Within DD-PBE0, Cl occupying the oxygen site in underdense a-InGaZnO4 (ρ = 5.24 g cm⁻³) (E_F = E_C, with ½Cl2 and ½O2 as reference states) (remark: a learned potential made the glass; not checked against measurements) is found to have a standard deviation over sites of the formation energy (charge +1) of 0.33 eV. Within HSE06 (relaxed in HSE06), interstitial H in amorphous In-Ga-Zn oxide (In:Ga:Zn = 1:1:2) (Fermi level at the conduction band minimum, against ½H2) (remark: a learned potential made the glass; not checked against measurements; some of its traps are shallow in r2SCAN, and may ionise in a larger cell) is found to have a standard deviation over sites of the formation energy (charge -1) of 0.39 eV. substitutional F at the O site in a-InGaZnO with In:Ga:Zn = 1:1:4 (E_F = E_C, with ½F2 and ½O2 as reference states) was studied in HISS (remark: a learned potential made the glass; not checked against measurements), where its standard deviation over sites of the formation energy (charge +1) equals 0.31 eV. substitutional N at the O site in a-InGaZnO with In:Ga:Zn = 4:2:3 (E_F = E_C, with ½N2 and ½O2 as reference states) was studied in HISS (remark: a learned potential made the glass; not checked against measurements, and a related check on crystals missed; a single hole may be bound too weakly), where its standard deviation over sites of the formation energy (charge 0) equals 0.26 eV. H_i in a-In-Zn-O (In:Zn = 2:1) (E_F at the CBM, referenced to ½H2) was studied in HSE06 (relaxed in HSE06) (remark: a learned potential made the glass; not checked against measurements), where its standard deviation over sites of the formation energy (charge +1) equals 0.23 eV. an O vacancy holding two H in amorphous In-Ga-Zn oxide (In:Ga:Zn = 3:2:1) (E_F = E_C, with ½O2 and ½H2 as reference states) was studied in HSE (remark: a learned potential made the glass; not checked against measurements), where its standard deviation over sites of the formation energy (charge +2) equals 0.41 eV and its standard deviation over sites of the formation energy (charge 0) equals 0.36 eV. Within HSE, substitutional F at the O site in a-InGaZnO with In:Ga:Zn = 3:1:2 (E_F = E_C, with ½F2 and ½O2 as reference states) (remark: a learned potential made the glass; not checked against measurements; some sites trap no further electrons) is found to have a standard deviation over sites of the formation energy (charge +1) of 0.37 eV. Cl_i defect in amorphous In-Ga-Zn oxide, cation ratio In:Ga:Zn = 1:3:6 (E_F at the CBM, referenced to ½Cl2) was studied in DD-PBE0 (remark: a learned potential made the glass; not checked against measurements), where its standard deviation over sites of the formation energy (charge -1) equals 0.25 eV.